Computed values

## Ni2Sn in Fd-3m
DFT-LDA results
shear modulus (Hill average): 39.31 GPa
Young's modulus (Hill average): 109.4 GPa
elastic constant C11: 189.6 GPa
elastic constant C12: 157.2 GPa
elastic constant C44: 70.10 GPa
Poisson's ratio (Hill average): 0.392

## Rh5Cd in P4/mmm
PET-OMAD-S (machine-learned potential) results
shear modulus (Hill average): 119.8 GPa
Young's modulus (Hill average): 307.2 GPa
elastic constant C11: 434.7 GPa
elastic constant C12: 121.7 GPa
elastic constant C13: 165.4 GPa
elastic constant C33: 349.0 GPa

## PbS2 in I4/mcm
GGA-PBEsol results
shear modulus (Hill average): 24.77 GPa
Young's modulus (Hill average): 65.36 GPa
elastic constant C11: 84.48 GPa
elastic constant C12: 59.85 GPa
elastic constant C13: 43.12 GPa
elastic constant C33: 83.90 GPa

## TaRhCu2 in I4/mmm
PET-MAD-S 1.6 (machine-learned potential) results
shear modulus (Hill average): 69.69 GPa
Young's modulus (Hill average): 187.0 GPa
elastic constant C11: 277.4 GPa
elastic constant C12: 219.4 GPa
elastic constant C13: 143.7 GPa
elastic constant C33: 238.3 GPa

## Hg4MnSe2Te3 in Imm2
PET-OMat-S (machine-learned potential) results
remark: not the ground state
shear modulus (Hill average): 13.04 GPa
Young's modulus (Hill average): 34.99 GPa
Poisson's ratio (Hill average): 0.342
longitudinal speed of sound in a polycrystal: 2.791 km/s
transverse speed of sound in a polycrystal: 1.367 km/s
elastic Debye temperature: 142.1 K

## In3Ga2AlSb6 in P3m1
PET-MAD-S 1.6 (machine-learned potential) results
shear modulus (Hill average): 24.47 GPa
Young's modulus (Hill average): 62.30 GPa
elastic constant C11: 80.83 GPa
elastic constant C12: 30.67 GPa
elastic constant C13: 23.37 GPa
elastic constant C33: 95.52 GPa

## Ti2TaSn in Cmcm
MACE-MPA-0 (machine-learned potential) results
shear modulus (Hill average): 63.24 GPa
Young's modulus (Hill average): 165.6 GPa
Poisson's ratio (Hill average): 0.309
longitudinal speed of sound in a polycrystal: 5.001 km/s
transverse speed of sound in a polycrystal: 2.630 km/s
elastic Debye temperature: 334.4 K

## Ba2SnPbO6 in C2/m
MACE-MPA-0 (machine-learned potential) results
shear modulus (Hill average): 45.50 GPa
Young's modulus (Hill average): 120.9 GPa
highest zone-centre vibration of the computed cell: 637.8 cm⁻¹
Poisson's ratio (Hill average): 0.329
longitudinal speed of sound in a polycrystal: 4.890 km/s
transverse speed of sound in a polycrystal: 2.471 km/s

## BeAg2Br4 in I-42m
PET-OMAD-S (machine-learned potential) results
shear modulus (Hill average): 4.28 GPa
Young's modulus (Hill average): 11.83 GPa
elastic constant C11: 19.66 GPa
elastic constant C12: 12.50 GPa
elastic constant C13: 18.45 GPa
elastic constant C33: 27.60 GPa

## NaBeSb in P-6m2
GGA-PBEsol results
shear modulus (Hill average): 19.59 GPa
Young's modulus (Hill average): 49.92 GPa
elastic constant C11: 124.8 GPa
elastic constant C12: 33.80 GPa
elastic constant C13: 3.33 GPa
elastic constant C33: 48.19 GPa

## In3Al2P4Sb in Imm2
PET-OMat-S (machine-learned potential) results
shear modulus (Hill average): 31.30 GPa
Young's modulus (Hill average): 80.04 GPa
Poisson's ratio (Hill average): 0.278
Vickers hardness (empirical estimate): 4.727 GPa
longitudinal speed of sound in a polycrystal: 4.954 km/s
transverse speed of sound in a polycrystal: 2.745 km/s

## Sb2SiO5 in Cmc21
MACE-MPA-0+D3(BJ) (machine-learned potential) results
shear modulus (Hill average): 39.04 GPa
Young's modulus (Hill average): 99.84 GPa
highest zone-centre vibration of the computed cell: 1014 cm⁻¹
Poisson's ratio (Hill average): 0.279
longitudinal speed of sound in a polycrystal: 4.882 km/s
transverse speed of sound in a polycrystal: 2.704 km/s

## HfScCu in I4mm
PET-MAD-S 1.6 (machine-learned potential) results
shear modulus (Hill average): 39.53 GPa
Young's modulus (Hill average): 102.5 GPa
elastic constant C11: 126.6 GPa
elastic constant C12: 48.12 GPa
elastic constant C13: 70.23 GPa
elastic constant C33: 125.5 GPa

## Pr2Fe3CuB4 in C222
PET-OMat-S (machine-learned potential) results
shear modulus (Hill average): 71.73 GPa
Young's modulus (Hill average): 179.5 GPa
Poisson's ratio (Hill average): 0.251
longitudinal speed of sound in a polycrystal: 5.578 km/s
transverse speed of sound in a polycrystal: 3.215 km/s
elastic Debye temperature: 448.5 K

## Ga2SeSTe in Cc
PET-OMAD-S (machine-learned potential) results
shear modulus (Hill average): 18.30 GPa
Young's modulus (Hill average): 43.37 GPa
highest zone-centre vibration of the computed cell: 345.3 cm⁻¹
energy of mixing from Ga2Se2Te and Ga2S2Te in the I41md structure: -0.087 meV/atom
Poisson's ratio (Hill average): 0.185
longitudinal speed of sound in a polycrystal: 3.169 km/s

## Rh2NiAl in P4/mmm
MACE-MPA-0 (machine-learned potential) results
shear modulus (Hill average): 78.93 GPa
Young's modulus (Hill average): 209.6 GPa
elastic constant C11: 336.9 GPa
elastic constant C12: 86.88 GPa
elastic constant C13: 177.7 GPa
elastic constant C33: 267.2 GPa

## Pb2Fe2OS2F2 in I4/mmm
PET-OMat-S (machine-learned potential) results
shear modulus (Hill average): 29.78 GPa
Young's modulus (Hill average): 78.52 GPa
elastic constant C11: 143.3 GPa
elastic constant C12: 67.49 GPa
elastic constant C13: 41.91 GPa
elastic constant C33: 88.34 GPa

## Li2BaBiP in I4mm
PET-MAD-S 1.6 (machine-learned potential) results
shear modulus (Hill average): 30.73 GPa
Young's modulus (Hill average): 71.79 GPa
elastic constant C11: 83.55 GPa
elastic constant C12: 13.95 GPa
elastic constant C13: 18.04 GPa
elastic constant C33: 59.80 GPa

## AuCuGa2Te3Se in Cm
GGA-PBEsol results
shear modulus (Hill average): 21.56 GPa
Young's modulus (Hill average): 57.49 GPa
highest zone-centre vibration of the computed cell: 224.1 cm⁻¹
energy of mixing from AuCuGa2Te4 and AuCuGa2Se4 in the I-42m structure: 8.670 meV/atom
Poisson's ratio (Hill average): 0.333
longitudinal speed of sound in a polycrystal: 3.592 km/s

## Na2AgAuTe2 in P-6m2
MACE-MPA-0 (machine-learned potential) results
shear modulus (Hill average): 9.11 GPa
Young's modulus (Hill average): 24.81 GPa
elastic constant C11: 80.81 GPa
elastic constant C12: 54.87 GPa
elastic constant C13: 13.06 GPa
elastic constant C33: 22.43 GPa

## Li2MgZnN2 in R3m
PET-MAD-S 1.6+D3(BJ) (machine-learned potential) results
shear modulus (Hill average): 102.7 GPa
Young's modulus (Hill average): 237.6 GPa
elastic constant C11: 249.5 GPa
elastic constant C12: 41.76 GPa
elastic constant C13: 57.71 GPa
elastic constant C33: 224.7 GPa

## Y4Sb3As in Pm-3m
r²SCAN results
shear modulus (Hill average): 43.43 GPa
Young's modulus (Hill average): 107.2 GPa
highest zone-centre vibration of the computed cell: 183.5 cm⁻¹
energy of mixing from YSb and YAs in the Fm-3m structure: 42.95 meV/atom
Poisson's ratio (Hill average): 0.234
longitudinal speed of sound in a polycrystal: 4.657 km/s

## Rb2SnZn2Te4 in C2/m
PET-MAD-S 1.6 (machine-learned potential) results
shear modulus (Hill average): 12.94 GPa
Young's modulus (Hill average): 32.16 GPa
Poisson's ratio (Hill average): 0.243
longitudinal speed of sound in a polycrystal: 2.755 km/s
transverse speed of sound in a polycrystal: 1.606 km/s
elastic Debye temperature: 163.3 K

## Ga2AlAsSb2 in Imm2
PET-OMat-S (machine-learned potential) results
shear modulus (Hill average): 31.20 GPa
Young's modulus (Hill average): 77.41 GPa
Poisson's ratio (Hill average): 0.240
Vickers hardness (empirical estimate): 4.712 GPa
longitudinal speed of sound in a polycrystal: 4.347 km/s
transverse speed of sound in a polycrystal: 2.541 km/s

## FePb2 in I4/mcm
PET-OMat-S (machine-learned potential) results
shear modulus (Hill average): 25.95 GPa
Young's modulus (Hill average): 65.96 GPa
elastic constant C11: 89.57 GPa
elastic constant C12: 19.50 GPa
elastic constant C13: 29.41 GPa
elastic constant C33: 98.11 GPa

## In2Ga2P2SbAs in P2
GGA-PBEsol results
shear modulus (Hill average): 32.39 GPa
Young's modulus (Hill average): 82.72 GPa
highest zone-centre vibration of the computed cell: 310.1 cm⁻¹
energy of mixing from InGaPAs and InGaPSb in the P2221 structure: 9.287 meV/atom
Poisson's ratio (Hill average): 0.277
Vickers hardness (empirical estimate): 4.891 GPa

## RbHCl2 in I4/mcm
PET-OMat-S+D3(BJ) (machine-learned potential) results
shear modulus (Hill average): 7.23 GPa
Young's modulus (Hill average): 18.61 GPa
elastic constant C11: 26.04 GPa
elastic constant C12: 13.83 GPa
elastic constant C13: 8.67 GPa
elastic constant C33: 19.74 GPa

## Sc2Te3 in R-3c
GGA-PBEsol results
shear modulus (Hill average): 24.55 GPa
Young's modulus (Hill average): 63.58 GPa
elastic constant C11: 76.31 GPa
elastic constant C12: 32.91 GPa
elastic constant C13: 40.92 GPa

## AgTlGeF6 in P312
GGA-PBEsol results
shear modulus (Hill average): 5.87 GPa
Young's modulus (Hill average): 16.37 GPa
elastic constant C11: 50.40 GPa
elastic constant C12: 43.02 GPa
elastic constant C13: 17.10 GPa

## Ga4P2AsSb in I-4
PET-OMAD-S (machine-learned potential) results
shear modulus (Hill average): 41.08 GPa
Young's modulus (Hill average): 102.1 GPa
elastic constant C11: 103.9 GPa
elastic constant C12: 46.49 GPa
elastic constant C13: 47.91 GPa
elastic constant C33: 102.0 GPa

## CsNaZnS2 in C2/c
SevenNet-0 (machine-learned potential) results
remark: doubtful: the cell is unstable against strain in DFT
shear modulus (Hill average): 9.46 GPa
Young's modulus (Hill average): 25.64 GPa
Poisson's ratio (Hill average): 0.355
longitudinal speed of sound in a polycrystal: 3.471 km/s
transverse speed of sound in a polycrystal: 1.645 km/s
elastic Debye temperature: 183.4 K

## Ba2SrPbSe4 in P2/m
GGA-PBEsol results
shear modulus (Hill average): 24.44 GPa
Young's modulus (Hill average): 61.97 GPa
Poisson's ratio (Hill average): 0.268
longitudinal speed of sound in a polycrystal: 3.664 km/s
transverse speed of sound in a polycrystal: 2.064 km/s